{"compound": "bond breaking in a free IrH molecule to give neutral Ir and H atoms", "method": "PBE0-D3(BJ)//ωB97X-D3(BJ)", "remark": "not checked against measurements; includes a large, rough spin-orbit shift", "dissociation energy at 0 K [eV]": 2.96}
{"compound": "antipolar orthorhombic (Pbca) ZrO2 with Al on 6.25% of cation sites, compensating vacancies on 1.56% and uncompensated vacancies on 3.12% of O sites", "system": "stress-free, one quasi-random Zr30Al2O61 cell", "method": "r2SCAN+rVV10", "effective coordination of Al atoms": 4.9, "d_mean(Al), bond length [Å]": 1.904, "effective coordination of Zr atoms": 6.5, "d_mean(Zr), bond length [Å]": 2.140, "effective coordination of O atoms": 3.3, "d_mean(O), bond length [Å]": 2.121}
{"compound": "Zr2Al2O7 (amorphous)", "system": "reaction Al-O + H2O → Al-OH + H-O of one molecule with one Al-O bond, at one 1.82 Å bond picked as typical, with the attacked Al bonded to 5 O, and the leaving O to 1 Al and 2 Zr at angles of 108° and 136° to the bond", "method": "PBE0-D3(BJ) on r2SCAN+rVV10 geometries", "remark": "a learned potential made the glass", "theoretical band gap Eg at Γ of the pristine host (no molecule present) [eV]": 6.20, "theoretical supercell band gap at Γ with the unreacted molecule nearby [eV]": 6.26}
{"compound": "Al-terminated θ-CuAl2(001) with one Cu atom 3.5 Å below the surface replaced by P", "method": "rev-vdW-DF2", "vertical offset of P above the highest atoms of the clean substrate [Å]": -3.44, "Δr(P) relative to the lattice site [Å]": 0.02, "minimum P–Cu interatomic distance [Å]": 2.38, "minimum P–Al interatomic distance [Å]": 2.66, "Bader charge on P [e]": -1.88, "maximum host-atom displacement Δr_max [Å]": 0.15}
{"compound": "an isolated pair of neutral Mo and Hf atoms", "system": "lowest electronic state found, relative to the separate atoms", "method": "scalar-relativistic LDA", "remark": "not checked against measurements; lacks spin-orbit coupling, which matters here", "pair potential V(r) at r = 1.1 Å [eV]": 121.2, "pair potential V(r) at r = 1.2 Å [eV]": 71.42, "pair potential V(r) at r = 1.3 Å [eV]": 40.96, "pair potential V(r) at r = 1.4 Å [eV]": 22.17, "pair potential V(r) at r = 1.5 Å [eV]": 10.71, "pair potential V(r) at r = 1.6 Å [eV]": 3.966}
{"compound": "ferroelectric orthorhombic hafnia", "system": "Pd interstitial defect (Pd_i), with the pure elements as reservoirs", "method": "hybrid DFT (HSE06)", "remark": "a lower state may be missing; a hybrid suits this metal reservoir poorly; not checked against measurements", "ΔHf (EF = E_VBM + Eg/2) [eV]": 5.44, "thermodynamically stable charge state at EF = E_VBM + Eg/2 [e]": 0.00, "formation energy (charge +4, Fermi level at VBM) [eV]": -2.08, "formation energy (charge +2, Fermi level at VBM) [eV]": 0.05, "formation energy (charge +1, Fermi level at VBM) [eV]": 2.51, "formation energy (charge 0, Fermi level at VBM) [eV]": 5.44}
{"compound": "Ca-substituted anatase TiO2 with 1 Ca on the Ti sublattice and 1 vacancy on the O sublattice per 16 f.u.", "system": "lowest arrangement found, stress-free", "method": "HSE06 on r2SCAN+rVV10 geometries", "remark": "the same calculation in r2SCAN+rVV10 missed its lab check; the rutile cell can't hold a distortion that may lower it; these methods wrongly put other TiO2 phases below rutile", "relative phase energy E − E(rutile) [meV per formula unit]": -118.4}
{"compound": "clean Ru(0001) surface", "system": "tetrakis(dimethylamido)hafnium adsorbed on a full inhibitor layer of thiophene (bound by thiophene → C4H4S*; 2.5 per nm²), 1.57 nm² cell", "method": "optB88-vdW//r2SCAN+rVV10", "remark": "not checked against measurements", "ΔE_ads for the molecularly adsorbed state (negative = stable) [eV]": -1.09}
{"compound": "H_i near the interfaces of the Hf0.5Zr0.5O2/SiO2/Si(001) stack", "system": "2.8 Å into the amorphous SiO2 from interface 3, the second interface of SiO2 with Hf0.5Zr0.5O2, bonded to 1 O at charge +1, bonded to 1 Hf at charge -1", "method": "hybrid DFT (HSE06)", "remark": "one site in one model", "net magnetic moment (spin only) in charge state +1 [μB]": 0.00, "nearest-neighbour distance of the H atom (H–O), q = +1 [Å]": 0.975, "intrinsic atomic orbital charge, H atom, q = +1 [e]": 0.40}
{"compound": "gaseous NiI⁻", "system": "triplet, anion of: nickel monoiodide", "method": "ωB97M-V//ωB97X-D3(BJ)", "remark": "the singlet is spin-contaminated, so the true gap is probably about twice this; a ground state's spin is unsure", "singlet–triplet splitting ΔEST (singlet minus triplet, no ZPE) [eV]": 0.17}
{"compound": "TiN(111) with θ(O) = 1 at the next N sites and θ(H) = 1/3 on top of the O", "system": "pyridine adsorbed, 0.93 nm² cell, gas at 10 Pa", "method": "transition-state theory on rev-vdW-DF2//r2SCAN+rVV10", "remark": "not checked against measurements", "base-10 logarithm of the equilibrium fractional coverage of the intact adsorbate at 250 °C, without reactions": -5.4}
{"compound": "a-InGaZnO4", "system": "O atom (bonded to 3 In and 1 Zn; 3.20 Å from the defect) at an O vacancy holding one H (charge -1; as H on metal; the missing O was bonded to 2 In, 1 Ga and 1 Zn; nearest metals In at 1.6 Å, In at 2.0 Å, Zn at 2.2 Å, Ga at 3.3 Å and Ga at 3.4 Å)", "method": "LAK on r2SCAN geometries", "remark": "such values missed their lab check; a learned potential made the glass; metals trap two of the electrons, and in HSE06 such forms are almost never as stable as charge +1", "C_Q (e²qQ/h) of ¹⁷O [MHz]": 1.28}
{"compound": "clean W(110) surface", "system": "reaction [CH3S]* + HfCp(NMe2)3 → NMe2* + [CH3S]Hf(C5H5)(NMe2)2 (HfCp(NMe2)3 = (cyclopentadienyl)tris(dimethylamido)hafnium) at a full inhibitor layer of methanethiol (bound by MeSH → CH3S* + ½ H2; 8.1 per nm²), less one molecule per cell,, 1.48 nm² cell", "method": "rev-vdW-DF2//r2SCAN+rVV10", "remark": "not checked against measurements; from a constrained structure, not a true saddle; the reference layer relaxed to a lower form", "ETS relative to the separated reactants [eV]": 4.76}
{"compound": "RhSi (rhodium silicide)", "space_group": "No. 198", "system": "suspended (111)-oriented film, 1.08 nm in thickness,, 16 atomic layers, unlike faces with the top one Rh-terminated and cut 0.81 Å above the next Si layer, 300 K, current along [10-1], by projection on atomic spheres", "method": "DFT (r2SCAN)", "G_layer/G_total (ballistic, layer 13 from the top, Rh) [%]": 6.7, "G_layer/G_total (ballistic, layer 14 from the top, Si) [%]": 2.6, "G_layer/G_total (ballistic, layer 15 from the top, Rh) [%]": 16.3, "G_layer/G_total (ballistic, layer 16 from the top, Si) [%]": 1.6}
{"compound": "fourth intermediate in the aqueous cleavage of the Si-N bond of Si(NH2)2(OH)-NHSiH3 (a cluster model of silicon nitride) by H2F3⁻", "system": "3 further explicit waters, etchant at 1 mol/L, associative path; at this point: adduct", "method": "B3LYP-D4/C-PCM", "Si–N(leaving group) distance [Å]": 1.960}
{"compound": "homoepitaxial Pd adatom on Pd(111)", "method": "transition-state theory on PBEsol", "remark": "the same calculation in r2SCAN+rVV10 missed its lab check on barriers; only a scale, as the barrier is under 3 kT", "single-path hopping rate in the most favourable direction at 400 °C [s⁻¹]": 1.8e+11}
{"compound": "4H-silicon carbide", "space_group": "No. 186", "system": "Al replacing C (Al_C), 4H polytype, hexagonal (h) C site, charge -1", "method": "PBEsol (partly with r2SCAN force constants) + T-matrix", "remark": "not checked against measurements; the defect's scattering is probably a little low; a weak resonance can come from the cell's size; from a small supercell, whose images affect the defect strongly", "resonance frequency for phonon scattering [THz]": 5.3}
{"compound": "elementary step cyclo[C(CH2CH3)(SiI2)CHCHCHCH]* → cyclo[C(CH2CH3)(SiI)CHCHCHCH]* + I* over Si-terminated IrSi(011) (lattice parameters b < a < c)", "method": "harmonic transition-state theory on optB88-vdW//rev-vdW-DF2", "remark": "the same calculation in rev-vdW-DF2 missed its lab check on barriers", "log10(k1/s⁻¹), forward step, T = 200 °C": 10.9, "log10(k1/s⁻¹), forward step, T = 300 °C": 11.1, "log10(k1/s⁻¹), forward step, T = 400 °C": 11.3, "log10 of the reverse rate constant in s⁻¹ at 300 °C, per site at unit coverages": 9.8}
{"compound": "K_i in amorphous Si3N4", "system": "charge +1, Fermi level at mid-gap, mean over cells' lowest sites", "method": "r2SCAN+rVV10 on r2SCAN geometries", "remark": "not checked against measurements; a learned potential made the glass; the guest binds to a flaw of the glass in some cells; the glass settled further in some cells", "incorporation energy with respect to bulk K [eV]": -0.92, "solution energy referenced to the isolated K atom [eV]": -1.84}
{"compound": "homogeneous gas reaction in which BCl3 and BH3 swap ligands to yield BHCl2 and BH2Cl", "method": "ωB97M-V//ωB97X-D3(BJ)", "κ_Eck at 100 °C for the highest-lying TS": 1, "κ_Eck at 200 °C for the highest-lying TS": 1, "κ_Eck at 300 °C for the highest-lying TS": 1, "κ_Eck at 400 °C for the highest-lying TS": 1}
{"compound": "Ta(NH2)(HI)(ads) → Ta(NH2)(ads) + HI(ads) on ε-TaN(10-11) (N termination)", "method": "harmonic transition-state theory on r2SCAN+rVV10//rev-vdW-DF2", "remark": "the same calculation in rev-vdW-DF2 missed its lab check on barriers", "log10(k1/s⁻¹), forward step, T = 200 °C": 10.1, "log10(k1/s⁻¹), forward step, T = 300 °C": 10.7, "log10(k1/s⁻¹), forward step, T = 400 °C": 11.2, "log10 of the reverse rate constant in s⁻¹ at 300 °C, per site at unit coverages": 9.3}
{"compound": "electron-induced dipolar dissociation of gaseous SeCl3 into Cl⁻ and SeCl2⁺", "method": "ωB97M-V//ωB97X-D3(BJ)", "remark": "not checked against measurements", "thermochemical threshold Eth(0 K) [eV]": 6.67}
{"compound": "gas-phase dissociative ionization e⁻ + PH(NHMe)2 → PH(NHMe) + NHMe⁺ (rearranged) + 2 e⁻", "method": "PBE0-D3(BJ)//ωB97X-D3(BJ)", "remark": "not checked against measurements", "thermochemical threshold Eth(0 K) [eV]": 9.10}
{"compound": "a-Al2O3 with OH coverage of 7.2 nm⁻²", "system": "surface Al atom (bonded to 4 O, and to O of the adsorbate; 1.6 Å below the adsorbate-free surface's top heavy atom) beside intact adsorbed Hf(OMe)4, coverage 0.90 per nm²", "method": "PBEsol ΔSCF on r2SCAN+rVV10 geometries", "remark": "its lab check passed, but had no case like this; one small patch, and a learned potential made the glass; the surface is metastable, as it has a lower form; partly dissociated, with a bond stretched by over 18%; a bond of the surface opens", "Al 2p3/2 CLS relative to the substrate component [eV]": 0.39}
{"compound": "Ti_Al at the 180° domain wall parallel to (10-10) in hexagonal wurtzite AlN", "system": "the zigzag inversion boundary IDB*, charge +1, one defect per 93 Å² of wall, wall moving held flat", "method": "PBEsol on r2SCAN+rVV10 geometries", "remark": "not checked against measurements", "pristine-wall migration barrier for the same area of wall [eV]": 2.868}
{"compound": "ZrSi2", "space_group": "Cmcm", "system": "0.2 at.% excess Si", "method": "r2SCAN + dilute-defect thermodynamics", "remark": "this method missed its lab check on diffusion in compounds", "Q_eff (E_f + Em) for diffusion via Si vacancies, ∥ a, 300 °C [eV]": 3.02, "effective activation energy for Si interstitial-mediated diffusion along the a axis at 300 °C (formation + migration) [eV]": 3.19}
{"compound": "gas-phase reaction BH3 → BH + H2", "method": "transition-state theory on ωB97M-V", "remark": "not checked against measurements", "common logarithm of the unimolecular rate coefficient in the high-pressure limit (s⁻¹), 200 °C": -24.9, "common logarithm of the unimolecular rate coefficient in the high-pressure limit (s⁻¹), 300 °C": -17.9, "common logarithm of the unimolecular rate coefficient in the high-pressure limit (s⁻¹), 400 °C": -13.0}
{"compound": "cleavage of oxygen from surface-bound CO2, with CO and O both staying adsorbed, on Mo5Si3(110) terminated by silicon", "method": "rev-vdW-DF2", "length of the breaking O-C bond in the transition state [Å]": 2.96, "absolute value of the transition-state imaginary frequency, frozen slab [1/cm]": 68, "q_ads(TS), net Bader charge [e]": -1.52, "ZPE correction to Ea,fwd [eV]": -0.06}
{"compound": "dissociative electron attachment to gas-phase SiF3I yielding SiF3⁻ + I", "method": "B2GP-PLYP-D3(BJ)//ωB97X-D3(BJ)", "remark": "not checked against measurements", "thermochemical threshold Eth(0 K) [eV]": 1.03}
{"compound": "Al (aluminum)", "space_group": "No. 225", "system": "La substituting for Al at the (111) coherent twin boundary", "method": "PBEsol on rescaled r2SCAN geometries (VASP)", "remark": "not checked against measurements; the reference site may not be converged", "segregation energy at the site closest to the fault plane (negative = bound) [eV]": -0.152, "segregation energy at the lowest-energy site near the fault (negative = bound) [eV]": -0.156}
{"compound": "gaseous GeF(NH2)3", "system": "name: triaminofluorogermane", "method": "ωB97M-V//ωB97X-D3(BJ)", "remark": "not checked against measurements", "vertical ionization energy [eV]": 10.33, "adiabatic ionisation potential (AIP) [eV]": 9.19}
{"compound": "O3 adsorbed on amorphous SiO2 with 4.1 F per nm²", "system": "coverage 0.69 per nm², intact", "method": "HSE06-D3//r2SCAN+rVV10", "remark": "not checked against measurements; one small patch, and a learned potential made the glass; the surface is metastable, as it has a lower form", "Ead (negative values indicate attraction to the surface) [eV]": -0.25}